First-principles data

Compound & System & Functional & Remark & Result \\
\hline
F-decorated V_O near the interface between Al$_{2}$O$_{3}$ and GaN(0001) & interface 2 between GaN (N face, (000-1)) and amorphous Al$_{2}$O$_{3}$, 1.1 Å into the Al$_{2}$O$_{3}$ & r²SCAN & one site in one model; the defect moves or rebonds away from this site; not checked against measurements & passivation reaction energy (negative if exothermic) exchanging atoms with F2 molecules (Fermi level at mid-gap of GaN) -5.90 eV; passivation reaction energy (negative if exothermic) from HF, releasing 1/2 H2 (Fermi level at mid-gap of GaN) -3.08 eV \\
oxygen-vacancy–fluorine complex near the interface of an amorphous ZrO$_{2}$ film on amorphous SiO$_{2}$ & 1.2 Å deep in a-ZrO$_{2}$, measured from interface 1 & HISS & one site in one model; the defect moves or rebonds away from this site; a lower structure may be missing; includes a wider rearrangement of the stack; its depth differs with its charge; not checked against measurements & passivation reaction energy (negative if exothermic) exchanging atoms with F2 molecules (Fermi level at mid-gap of amorphous ZrO2) -3.85 eV; passivation reaction energy (negative if exothermic) from HF, releasing 1/2 H2 (Fermi level at mid-gap of amorphous ZrO2) -0.81 eV \\
F-decorated N dangling bond with two Si neighbours near the interface of Si$_{3}$N$_{4}$ on the polar surfaces of GaN & interface 2 between GaN (N face, (000-1)) and amorphous Si$_{3}$N$_{4}$, 2.5 Å into the Si$_{3}$N$_{4}$ & HISS & one site in one model; the site was built around H, so may be tight; a lower structure may be missing; the passivant doesn't stay bonded at the defect; the defect moves or rebonds away from this site; not checked against measurements & passivation reaction energy (negative if exothermic) exchanging atoms with F2 molecules (Fermi level at mid-gap of GaN) -5.51 eV; passivation reaction energy (negative if exothermic) from HF, releasing 1/2 H2 (Fermi level at mid-gap of GaN) -2.47 eV \\
Si dangling bond (backed by two C and one N) with an added F near the nitrided SiO$_{2}$/4H-SiC(11-20) interface & 0.7 Å from interface 2, 4H-SiC side & r²SCAN & one site in one model; the site was built around H, so may be tight; a lower structure may be missing; not checked against measurements & passivation reaction energy (negative if exothermic) exchanging atoms with F2 molecules (Fermi level at mid-gap of 4H-SiC) -5.80 eV; passivation reaction energy (negative if exothermic) from HF, releasing 1/2 H2 (Fermi level at mid-gap of 4H-SiC) -2.98 eV \\
V_S–2F complex near the a-HfO$_{2}$/monolayer MoS$_{2}$ interface & interface 1, 1.5 Å deep in the monolayer MoS$_{2}$ & HSE06+D3(BJ) & one site in one model; not checked against measurements & passivation reaction energy (negative if exothermic) exchanging atoms with F2 molecules (Fermi level at mid-gap of monolayer MoS2) -6.91 eV; passivation reaction energy (negative if exothermic) from 2 HF, releasing H2 (Fermi level at mid-gap of monolayer MoS2) -1.10 eV \\